Computed values

Calculations on a (102)-oriented TlCu$_4$S$_3$ surface [P4/mmm, tetragonal] (outermost layer Cu, subsurface Cu and S) with r2SCAN meta-GGA yield a work function of 4.9 eV.
With r²SCAN+rVV10 with HSE06 band edges, we obtain for a Se$_{i}$ center in Mg$_3$Te$_2$Se [Cc, monoclinic] a transition level above valence band (+2/+1) of 0.04 eV, a transition level below conduction band (+2/+1) of 3.16 eV, a transition level above valence band (+1/0) of 0.55 eV, a transition level below conduction band (+1/0) of 2.65 eV, a transition level above valence band (0/-2) of 2.36 eV and a transition level below conduction band (0/-2) of 0.84 eV.
Calculations on a Si$_{Al}$ center in Ag$_2$Al$_2$SeS$_3$ [C2, monoclinic] with r²SCAN with HSE06 band edges yield a unpaired electrons (charge +1) of 0.00, a unpaired electrons (charge 0) of 1 and a unpaired electrons (charge -1) of 0.00.
With r2SCAN meta-GGA, we obtain for Li$_{Zn}$-F$_{i}$ in IGZO [P2/m, monoclinic] (ordered alloy) (remark: Li_Zn–F_i can rearrange into a lower defect) a transition level above valence band (-1/-2) of 0.73 eV.
Calculations on a (11$\bar{1}$)-oriented BiRuO$_4$ surface [C2/c, monoclinic] (outermost layer O, subsurface half a plane of Bi and O) with r2SCAN meta-GGA yield a surface energy of 0.8 J/m2.
Calculations on a (010)-oriented MgCdTe$_2$ surface [Pmc2$_1$, orthorhombic] (outermost layer MgTe, subsurface CdTe, from the bulk band edges) with r²SCAN+rVV10 yield an electron affinity of 3.8 eV.
With r²SCAN with HSE06 band edges, we obtain for an Y$_{i}$ center in YBiO$_3$ [R3c, rhombohedral] (under the most favorable growth conditions for the defect) a formation energy with Fermi level at valence band top (charge +3) of -2.29 eV, a formation energy with Fermi level at valence band top (charge +2) of 0.40 eV and a formation energy with Fermi level at valence band top (charge +1) of 3.20 eV.
Calculations on an In$_{Sn}$ center in SrSn$_3$S$_4$ [Pm, monoclinic] (1b position, fractional coordinates 0.72, 0.5, 0.24, optimal growth conditions for forming the defect) with r²SCAN+rVV10 with HSE06 band edges (remark: further charges may be stable) yield a formation energy with Fermi level in mid gap of 0.28 eV.
Calculations on a (001)-oriented SrAg$_2$ surface [Imma, orthorhombic] (outermost layer Sr, subsurface 2 Ag) with r2SCAN meta-GGA yield a tensile surface stress averaged over directions of 0.8 N/m.
With r²SCAN with HSE06 band edges, we obtain for an Al$_{Ti}$ center in Rb$_2$Cu$_2$TiS$_4$ [P4$_2$/mcm, tetragonal] (under the most favorable growth conditions for the defect) (remark: further charges may be stable) a formation energy with Fermi level at valence band top (charge 0) of 0.76 eV and a formation energy with Fermi level at valence band top (charge -1) of 1.66 eV.
With r²SCAN with HSE06 band edges, we obtain for a Nb$_{Hf}$ center in CuInHfS$_4$ [Imma, orthorhombic] an emission width at 300 K (hole capture at charge 0) of 0.25 eV.
With r²SCAN+rVV10, we obtain for a (010)-oriented Mg$_4$Te$_3$S surface [Pmn2$_1$, orthorhombic] (outermost layer Mg$_2$Te$_2$, subsurface MgS, from the bulk band edges) an ionization energy of 6.3 eV.
Calculations on a F$_{O}$ center in HfGe$_2$O$_6$ [C2/c, monoclinic] (8f lattice site located at 0.13, 0.49, 0.95) with r²SCAN with HSE06 band edges (remark: further charges may be stable) yield a transition level above valence band (+1/-1) of 3.99 eV and a transition level below conduction band (+1/-1) of 1.98 eV.
Calculations on the (11-2) surface of KGdW2O8 [C2/c] (ending in 2 O over O) with r2SCAN meta-GGA yield a filled surface states above valence top of 0.50 eV, an empty surface states below conduction bottom of 0.37 eV and a tensile surface stress averaged over directions of 0.7 N/m.
Calculations on a (001)-oriented Sc$_3$RuGa$_2$ surface [P4/mmm, tetragonal] (outermost layer Ga, subsurface Sc) with r2SCAN meta-GGA yield a work function of 4.2 eV.
Calculations on the (10-11) surface of Y2Ru3Ir [P63/mmc] (ending in Ir over YRu) with r2SCAN meta-GGA yield a work function of 3.6 eV.